Calculated properties

- B4 MgSe: MS1 theoretical electronic band gap 3.5 eV [measured: MgSe (zinc blende, F-43m): band gap = 4.05 eV (300 K)]
- Sc₃Pt₂ in P3̄m1, trigonal, (101̄0)-oriented surface, slab thickness = 11.8 Å: DFT (PBEsol) theoretical electronic band gap 0.0 eV
- Pd₃S in Cmcm, orthorhombic, (100)-oriented surface, slab thickness = 3.7 Å: DFT (PBEsol) theoretical electronic band gap 0.0 eV
- CuZn₂Al in Pmmn, orthorhombic: HISS theoretical electronic band gap 0.0 eV